DFT results

Crystal; Case; Theory; Remark; Segregation energy from the film's middle (negative if favorable) [eV per Sm]
freestanding (001)-oriented HfO2 thin film 6 cation layers thick, cut from the ferroelectric orthorhombic Pca2_1 phase; polar axis along c, 1×2 supercell (52 Å²) with 2 OH⁻ adsorbed on the positive surface and 2 H⁺ on the negative surface, 2 Sm substituting for Hf and 1 oxygen vacancy, dopants in the outermost cation layer of the positive polar surface; r²SCAN on r²SCAN+rVV10 geometries; "the same calculation in r2SCAN+rVV10 missed its lab check; includes a lasting rearrangement of the host; the doped film is only metastable with the dopants in the middle"; -0.465